formula; case; functional; remark; result
unsupported 6-cation-layer HfO2 (101) slab cleaved from the tetragonal P42/nmc phase; hkl for a 3.6 × 3.6 × 5.2 Å cell, bare, 2 × (Hf → Sc) and 1 V_O per 45 Å² cell, dopants mid-slab; r²SCAN+rVV10; "not checked against measurements; includes the doped film's leaving its phase"; "mean Δ bond vector, doped vs undoped, cation layer 1 from the surface, symmetrized over both faces 0.52 angstrom; mean Δ bond vector, doped vs undoped, cation layer 2 from the surface, symmetrized over both faces 0.53 angstrom; mean Δ bond vector, doped vs undoped, cation layer 3 from the surface, symmetrized over both faces 0.54 angstrom"
free-standing (-111) slab of monoclinic (P21/c) HfO2 with 6 cation layers; Mg-doped at the slab center, 1 Mg on Hf sites and 1 oxygen vacancy per 44 Å², unpassivated; r²SCAN+rVV10; not checked against measurements; "mean Δ bond vector, doped vs undoped, cation layer 1 from the surface, symmetrized over both faces 0.05 angstrom; mean Δ bond vector, doped vs undoped, cation layer 2 from the surface, symmetrized over both faces 0.08 angstrom; mean Δ bond vector, doped vs undoped, cation layer 3 from the surface, symmetrized over both faces 0.23 angstrom"
polar o-phase (Pca21) ZrO2 (001) film with 6 layers of metal ions and vacuum on both sides; polar axis along c, 1×2 supercell (53 Å²) with 2 OH⁻ adsorbed on the positive surface and 2 H⁺ on the negative surface, 1 Ba substituting for Zr and 1 oxygen vacancy, dopants in the outermost cation layer of the positive polar surface; r²SCAN+rVV10; "not checked against measurements; includes a lasting rearrangement of the host"; "mean doping-induced bond-vector change in cation layer 1 from the positive polar face 0.83 angstrom; mean doping-induced bond-vector change in cation layer 2 from the positive polar face 0.24 angstrom; mean doping-induced bond-vector change in cation layer 3 from the positive polar face 0.07 angstrom; mean doping-induced bond-vector change in cation layer 4 from the positive polar face 0.03 angstrom; mean doping-induced bond-vector change in cation layer 5 from the positive polar face 0.01 angstrom; mean doping-induced bond-vector change in cation layer 6 from the positive polar face 0.01 angstrom"
polar o-phase (Pca21) Hf0.5Zr0.5O2 (111) film with 6 layers of metal ions and vacuum on both sides; polar axis c, Hf and Zr in alternate planes, with 1 × (OH⁻ added on the positive face and H⁺ added on the negative face), doped with 1 Si for Hf per 45 Å² cell, dopants in the outermost cation layer at the polarization's negative face; r²SCAN+rVV10; "not checked against measurements; includes a lasting rearrangement of the host"; "mean doping-induced bond-vector change in cation layer 1 from the positive polar face 0.00 angstrom; mean doping-induced bond-vector change in cation layer 2 from the positive polar face 0.00 angstrom; mean doping-induced bond-vector change in cation layer 3 from the positive polar face 0.01 angstrom; mean doping-induced bond-vector change in cation layer 4 from the positive polar face 0.02 angstrom; mean doping-induced bond-vector change in cation layer 5 from the positive polar face 0.08 angstrom; mean doping-induced bond-vector change in cation layer 6 from the positive polar face 0.47 angstrom"
a free-standing (001) film of 6 cation layers cut from polar orthorhombic (Pca21) Hf0.5Zr0.5O2; polar axis c, Hf and Zr in alternate planes, 1×2 cell, with 2 × (OH⁻ added on the positive face and H⁺ added on the negative face), doped with 2 Sm for Hf and 1 O vacancy per 53 Å² cell, dopants in the outermost cation layer at the polarization's positive face; r²SCAN+rVV10; "not checked against measurements; includes a lasting rearrangement of the host"; "mean doping-induced bond-vector change in cation layer 1 from the positive polar face 0.53 angstrom; mean doping-induced bond-vector change in cation layer 2 from the positive polar face 0.21 angstrom; mean doping-induced bond-vector change in cation layer 3 from the positive polar face 0.06 angstrom; mean doping-induced bond-vector change in cation layer 4 from the positive polar face 0.02 angstrom; mean doping-induced bond-vector change in cation layer 5 from the positive polar face 0.01 angstrom; mean doping-induced bond-vector change in cation layer 6 from the positive polar face 0.00 angstrom"
unsupported 6-cation-layer Hf0.5Zr0.5O2 (101) slab cleaved from the tetragonal P42/nmc phase; (hkl) relative to a 3.6 Å × 3.6 Å × 5.2 Å cell, planes alternately Hf and Zr, adsorbate-free, 1 Zn on Hf sites with 1 V_O per 45 Å² cell, dopants in the first cation layer; r²SCAN+rVV10; "not checked against measurements; the doped film is only metastable"; "mean Δ bond vector, doped vs undoped, in cation layer 1 from the dopant-side face 0.57 angstrom; mean Δ bond vector, doped vs undoped, in cation layer 2 from the dopant-side face 0.21 angstrom; mean Δ bond vector, doped vs undoped, in cation layer 3 from the dopant-side face 0.04 angstrom; mean Δ bond vector, doped vs undoped, in cation layer 4 from the dopant-side face 0.01 angstrom; mean Δ bond vector, doped vs undoped, in cation layer 5 from the dopant-side face 0.00 angstrom; mean Δ bond vector, doped vs undoped, in cation layer 6 from the dopant-side face 0.00 angstrom"
polar o-phase (Pca21) ZrO2 (111) film with 6 layers of metal ions and vacuum on both sides; polar axis c, with 1 × (OH⁻ added on the positive face and H⁺ added on the negative face), doped with 2 N for O and 1 O vacancy per 46 Å² cell, dopants in the middle layers; r²SCAN+rVV10; "not checked against measurements; the doped film is only metastable"; "mean doping-induced bond-vector change in cation layer 1 from the positive polar face 0.03 angstrom; mean doping-induced bond-vector change in cation layer 2 from the positive polar face 0.14 angstrom; mean doping-induced bond-vector change in cation layer 3 from the positive polar face 0.60 angstrom; mean doping-induced bond-vector change in cation layer 4 from the positive polar face 0.35 angstrom; mean doping-induced bond-vector change in cation layer 5 from the positive polar face 0.09 angstrom; mean doping-induced bond-vector change in cation layer 6 from the positive polar face 0.02 angstrom"
polar o-phase (Pca21) Hf0.5Zr0.5O2 (100) film with 6 layers of metal ions and vacuum on both sides; polar axis c, Hf and Zr in alternate planes, 1×2 cell, bare, doped with 1 La for Hf and 1 F for O per 51 Å² cell, dopants in the outermost cation layer at the face with the lower vacuum level before doping; r²SCAN+rVV10; "not checked against measurements; the doped film is only metastable"; "mean bond-vector displacement upon doping in cation plane 1, counted from the undoped film's higher-vacuum-level face 0.00 angstrom; mean bond-vector displacement upon doping in cation plane 2, counted from the undoped film's higher-vacuum-level face 0.01 angstrom; mean bond-vector displacement upon doping in cation plane 3, counted from the undoped film's higher-vacuum-level face 0.01 angstrom; mean bond-vector displacement upon doping in cation plane 4, counted from the undoped film's higher-vacuum-level face 0.03 angstrom; mean bond-vector displacement upon doping in cation plane 5, counted from the undoped film's higher-vacuum-level face 0.12 angstrom; mean bond-vector displacement upon doping in cation plane 6, counted from the undoped film's higher-vacuum-level face 0.32 angstrom"